DFT results

Mg3HfTi2N6 (C2/m) / optB88-vdW (remark: doubtful) / average electron effective mass 0.42 mₑ
Sn2SiSe3S (Cm) / r²SCAN / average electron effective mass 0.57 mₑ